Formula  Symmetry  Method  V/N [A^3/atom]
monoclinic La4AgTe3 (lanthanum silver telluride)  P2/c, monoclinic  r2SCAN+rVV10  33.1
tetragonal intermetallic BaPdAgSn2  I-4m2, tetragonal  r²SCAN  26.0
monoclinic Li2MnUTe4 (lithium manganese uranium telluride)  P2/m, monoclinic  r2SCAN+rVV10  26.9
Ca2RuZnN  P4/mmm  r²SCAN  18.7
orthorhombic intermetallic Ba3SrCa4  Pmn21, orthorhombic  r²SCAN  52.7
monoclinic CmAsO3  P21/m, monoclinic  r²SCAN  13.4
Y3Au2Al4  C2/m  r²SCAN  21.2
tetragonal intermetallic TiTaVRh  P4mm, tetragonal  r²SCAN  15.3
orthorhombic intermetallic Ca3Zn8In3  Immm, orthorhombic  r²SCAN  20.3
orthorhombic intermetallic La3Pt2Au3  Cmcm, orthorhombic  r²SCAN  24.2
rhombohedral Mg2MnAl3S8 (magnesium manganese aluminum sulfide)  R-3m, rhombohedral  r²SCAN  19.0
tetragonal intermetallic SrAg4Al4  I4/m, tetragonal  r²SCAN  21.0
monoclinic CdAu2Br8 (cadmium gold bromide)  C2/c, monoclinic  r2SCAN+rVV10  30.6
monoclinic CeVO4Cl  C2/m, monoclinic  r²SCAN  16.6
orthorhombic intermetallic Sc2Pt3Cu3  Pmmm, orthorhombic  r²SCAN  14.9
tetragonal CsRb2CoCl5 (cesium rubidium cobalt chloride)  I4/mcm, tetragonal  r2SCAN+U+rVV10  30.4